At the PET-OMAD-S (machine-learned potential) level, Sc2Hf6AsP3 in Amm2 shows a V/N of 18.0 Å^3/atom.

At the SevenNet-0+D3(BJ) (machine-learned potential) level, InGa6Sb7 in #146 shows a V/N of 29.6 Å^3/atom.